Calculated properties

r²SCAN predicts that an O atom (bonded to 4 In; 2.78 Å from the defect) at interstitial H (charge -1; as H on metal; nearest metals In at 1.8 Å, In at 1.8 Å, In at 3.2 Å, In at 3.5 Å and In at 3.6 Å) in a-InZnO (In:Zn = 2:1) (remark: not checked against measurements; a learned potential made the glass; usually not the lowest form at this charge; includes a lasting rearrangement of the glass; without the cell's charged background, about 0.2 eV higher per unit of positive charge; with the core hole its sign may differ) has an initial-state O 1s binding-energy shift (relative to its element's mean in the defect-free film) of 0.12 eV and an initial-state O 1s binding-energy shift (relative to the same atom without the defect) of -0.19 eV.
r²SCAN predicts that an O atom (bonded to 3 In and 1 Ga; 3.28 Å from the defect) at an O vacancy (charge 0; the missing O was bonded to 2 In and 1 Ga; nearest metals In at 1.7 Å, In at 1.9 Å, Ga at 2.0 Å, In at 3.6 Å and In at 3.8 Å) in a-InGaO (In:Ga = 2:1) (remark: not checked against measurements; a learned potential made the glass; with the core hole its sign may differ) has an initial-state O 1s binding-energy shift (relative to its element's mean in the defect-free film) of -0.03 eV and an initial-state O 1s binding-energy shift (relative to the same atom without the defect) of 0.08 eV.
r²SCAN predicts that an O atom (bonded to 1 In, 1 Ga and 1 Zn; 2.77 Å from the defect) at interstitial H (charge +1; as a hydroxyl; nearest metals Zn at 2.5 Å, Zn at 2.6 Å, Ga at 3.3 Å, Zn at 3.4 Å and In at 3.4 Å) in amorphous InGaZnO4 of low density (5.24 g/cm³) (remark: not checked against measurements; a learned potential made the glass; includes a lasting rearrangement of the glass; without the cell's charged background, about 0.2 eV higher per unit of positive charge; with the core hole its sign may differ) has an initial-state O 1s binding-energy shift (relative to its element's mean in the defect-free film) of -0.03 eV and an initial-state O 1s binding-energy shift (relative to the same atom without the defect) of 0.05 eV.
r²SCAN predicts that an O atom (bonded to 3 Ga; 3.17 Å from the defect) at an O vacancy with one H 3.2 Å away (charge -1; as H on metal; the missing O was bonded to 3 Ga; the metals nearest to the vacant site are Ga at 1.6 Å, In at 1.8 Å, Ga at 2.1 Å, Ga at 3.1 Å and Ga at 3.4 Å) in amorphous In-Ga oxide (In:Ga = 1:5) (remark: not checked against measurements; a learned potential made the glass; metals trap two of the electrons, and in HSE06 such forms are almost never as stable as charge +1; without the cell's charged background, about 0.2 eV higher per unit of positive charge; with the core hole its sign may differ) has an initial-state O 1s binding-energy shift (relative to its element's mean in the defect-free film) of -0.02 eV and an initial-state O 1s binding-energy shift (relative to the same atom without the defect) of -0.08 eV.
r²SCAN gives an O atom (bonded to 3 Ga; 3.64 Å from the defect) at an O vacancy (charge +2; the missing O was bonded to 3 Ga; nearest metals Ga at 2.1 Å, Ga at 2.1 Å, Ga at 2.2 Å, Ga at 3.1 Å and Ga at 3.1 Å) in non-crystalline Ga₂O₃ (remark: not checked against measurements; a learned potential made the glass; without the cell's charged background, about 0.2 eV higher per unit of positive charge; with the core hole its sign may differ) an initial-state O 1s binding-energy shift (relative to its element's mean in the defect-free film) of -0.77 eV and an initial-state O 1s binding-energy shift (relative to the same atom without the defect) of -0.04 eV.
r²SCAN gives an O atom (bonded to 3 In and 1 Ga; 3.96 Å from the defect) at an O vacancy holding two H (charge +2; as one H on metal and a hydroxyl; the missing O was bonded to 2 In and 1 Ga; nearest metals Ga at 1.7 Å, In at 2.3 Å, In at 2.9 Å, In at 3.3 Å and Zn at 3.4 Å) in amorphous In-Ga-Zn oxide (In:Ga:Zn = 3:1:1) (remark: not checked against measurements; a learned potential made the glass; includes a lasting rearrangement of the glass; without the cell's charged background, about 0.2 eV higher per unit of positive charge; with the core hole its sign may differ) an initial-state O 1s binding-energy shift (relative to its element's mean in the defect-free film) of 0.65 eV and an initial-state O 1s binding-energy shift (relative to the same atom without the defect) of 0.14 eV.
r²SCAN predicts that an O atom (bonded to 3 In and 1 Ga; to 2 In and 1 Ga without the defect; 3.77 Å from the defect) at interstitial H (charge +1; as a hydroxyl; nearest metals Ga at 2.4 Å, In at 2.6 Å, In at 2.8 Å, In at 2.9 Å and Zn at 3.2 Å) in amorphous mixed oxide of indium, gallium and zinc in the atomic proportions 10:1:1 (remark: not checked against measurements; a learned potential made the glass; includes a lasting rearrangement of the glass; without the cell's charged background, about 0.2 eV higher per unit of positive charge; with the core hole its sign may differ) has an initial-state O 1s binding-energy shift (relative to its element's mean in the defect-free film) of 0.01 eV and an initial-state O 1s binding-energy shift (relative to the same atom without the defect) of 0.07 eV.
r²SCAN gives an O atom (bonded to 3 Ga; 2.48 Å from the defect) at interstitial H (charge -1; as H on metal; nearest metals Ga at 1.7 Å, Ga at 1.8 Å, Ga at 2.6 Å, Zn at 2.7 Å and In at 3.1 Å) in amorphous mixed oxide of indium, gallium and zinc in the atomic proportions 1:4:1 (remark: not checked against measurements; a learned potential made the glass; usually not the lowest form at this charge; without the cell's charged background, about 0.2 eV higher per unit of positive charge; with the core hole its sign may differ) an initial-state O 1s binding-energy shift (relative to its element's mean in the defect-free film) of 0.21 eV and an initial-state O 1s binding-energy shift (relative to the same atom without the defect) of -0.08 eV.
r²SCAN gives an O atom (bonded to 1 Ga and 2 Zn; 3.29 Å from the defect) at interstitial H (charge -1; as a hydroxyl; nearest metals Zn at 2.2 Å, Ga at 2.5 Å, Zn at 2.5 Å, Zn at 2.7 Å and Ga at 3.0 Å) in a-GaZnO (Ga:Zn = 1:1) (remark: not checked against measurements; a learned potential made the glass; metals trap two of the electrons; without the cell's charged background, about 0.2 eV higher per unit of positive charge; with the core hole its sign may differ) an initial-state O 1s binding-energy shift (relative to its element's mean in the defect-free film) of -0.08 eV and an initial-state O 1s binding-energy shift (relative to the same atom without the defect) of -0.01 eV.
r²SCAN gives an O atom (bonded to 2 Ga and 1 Zn; 3.59 Å from the defect) at an O vacancy (charge 0; the missing O was bonded to 1 Ga and 3 Zn; nearest metals Ga at 1.6 Å, Zn at 1.6 Å, Zn at 2.1 Å, Zn at 2.4 Å and Ga at 3.4 Å) in amorphous In-Ga-Zn oxide (In:Ga:Zn = 1:3:6) (remark: not checked against measurements; a learned potential made the glass; with the core hole its sign may differ) an initial-state O 1s binding-energy shift (relative to its element's mean in the defect-free film) of -0.01 eV and an initial-state O 1s binding-energy shift (relative to the same atom without the defect) of -0.01 eV.
r²SCAN predicts that an O atom (bonded to 2 Ga and 1 Zn; 2.82 Å from the defect) at interstitial H (charge -1; as H on metal; nearest metals Ga at 1.6 Å, Zn at 1.8 Å, Ga at 2.9 Å, Ga at 3.2 Å and Zn at 3.2 Å) in a-GaZnO (Ga:Zn = 2:1) (remark: not checked against measurements; a learned potential made the glass; usually not the lowest form at this charge; without the cell's charged background, about 0.2 eV higher per unit of positive charge; with the core hole its sign may differ) has an initial-state O 1s binding-energy shift (relative to its element's mean in the defect-free film) of -0.36 eV and an initial-state O 1s binding-energy shift (relative to the same atom without the defect) of -0.14 eV.
r²SCAN predicts that an O atom (bonded to 1 Ga and 3 Zn; 3.47 Å from the defect) at an O vacancy holding two H (charge +2; as one H on metal and a hydroxyl; the missing O was bonded to 2 Ga and 1 Zn; nearest metals Ga at 1.9 Å, Ga at 1.9 Å, Ga at 2.9 Å, Zn at 3.0 Å and Zn at 3.3 Å) in a-GaZnO (Ga:Zn = 1:2) (remark: not checked against measurements; a learned potential made the glass; without the cell's charged background, about 0.2 eV higher per unit of positive charge; with the core hole its sign may differ) has an initial-state O 1s binding-energy shift (relative to its element's mean in the defect-free film) of 0.40 eV and an initial-state O 1s binding-energy shift (relative to the same atom without the defect) of 0.11 eV.
r²SCAN predicts that an O atom (bonded to 3 In and 1 Ga; to 2 In and 1 Ga without the defect; 2.97 Å from the defect) at an O vacancy with one H 2.3 Å away (charge -1; as H on metal; the missing O was bonded to 3 In and 1 Ga; the metals nearest to the vacant site are Ga at 1.8 Å, In at 2.1 Å, In at 2.3 Å, In at 2.7 Å and Zn at 3.0 Å) in amorphous mixed oxide of indium, gallium and zinc in the atomic proportions 3:1:2 (remark: not checked against measurements; a learned potential made the glass; the structure isn't a minimum in HSE06; it may ionize in a larger cell; metals trap two of the electrons, and in HSE06 such forms are almost never as stable as charge +1; without the cell's charged background, about 0.2 eV higher per unit of positive charge; with the core hole its sign may differ) has an initial-state O 1s binding-energy shift (relative to its element's mean in the defect-free film) of 0.34 eV and an initial-state O 1s binding-energy shift (relative to the same atom without the defect) of 0.37 eV.
r²SCAN predicts that an O atom (bonded to 2 In and 2 Ga; to 1 In and 2 Ga without the defect; 2.62 Å from the defect) at an O vacancy holding two H (charge 0; as two H on metals; the missing O was bonded to 2 In and 2 Ga; nearest metals Ga at 1.6 Å, Ga at 1.9 Å, In at 2.9 Å, In at 3.4 Å and In at 3.5 Å) in amorphous mixed oxide of indium, gallium and zinc in the atomic proportions 3:2:1 (remark: not checked against measurements; a learned potential made the glass; includes a lasting rearrangement of the glass; with the core hole its sign may differ) has an initial-state O 1s binding-energy shift (relative to its element's mean in the defect-free film) of 0.33 eV and an initial-state O 1s binding-energy shift (relative to the same atom without the defect) of 0.38 eV.
r²SCAN gives an O atom (neighbours In at 2.10 Å (which has 5 O), In at 2.15 Å (5 O), In at 2.16 Å (6 O); 2.56 Å from the defect) at interstitial H (charge -1; as H on metal; nearest metals In at 1.8 Å, Ga at 2.3 Å, Ga at 2.5 Å, In at 3.0 Å and In at 3.1 Å) in amorphous In-Ga oxide (In:Ga = 1:2) (remark: not checked against measurements; a learned potential made the glass; usually not the lowest form at this charge; without the cell's charged background, about 0.2 eV higher per unit of positive charge; with the core hole its sign may differ) an initial-state O 1s binding-energy shift (relative to its element's mean in the defect-free film) of -0.71 eV and an initial-state O 1s binding-energy shift (relative to the same atom without the defect) of -0.61 eV.
r²SCAN gives an O atom (neighbours In at 2.05 Å (which has 4 O), In at 2.15 Å (5 O), In at 2.25 Å (5 O), In at 2.38 Å (6 O); 2.63 Å from the defect) at an O vacancy (charge +2; the missing O was bonded to 2 In and 2 Zn; nearest metals Zn at 2.3 Å, In at 2.4 Å, In at 2.4 Å, Zn at 2.7 Å and In at 3.8 Å) in a-InZnO (In:Zn = 5:1) (remark: not checked against measurements; a learned potential made the glass; without the cell's charged background, about 0.2 eV higher per unit of positive charge; with the core hole its sign may differ) an initial-state O 1s binding-energy shift (relative to its element's mean in the defect-free film) of 0.79 eV and an initial-state O 1s binding-energy shift (relative to the same atom without the defect) of 0.91 eV.